Simulation summary

Task: estimate the G₀W₀@r²SCAN (with r²SCAN's spin-orbit coupling added) result for Mo3W3Rb2Te3Se3 (space group P-6, no. 174).
Answer: calculated least direct gap by G0W0 with spin-orbit coupling 0.73 eV and calculated excess of the least direct gap over the band gap by G0W0 with spin-orbit coupling 0.20 eV